- a-InGaZnO₄ obtained at a quenching rate of 3 K ps⁻¹, Zn atom (bonded to 4 O; 2.33 Å from the defect) at an O vacancy holding one H (charge +1; as H on metal; the missing O was bonded to 1 Ga and 2 Zn; nearest metals Ga at 1.5 Å, Zn at 2.0 Å, Zn at 2.6 Å, Ga at 2.9 Å and Ga at 2.9 Å): LAK on r2SCAN geometries (remark: such values missed their lab check; a learned potential made the glass; includes a lasting rearrangement of the glass) quadrupole coupling C_Q of ⁶⁷Zn 20.6 MHz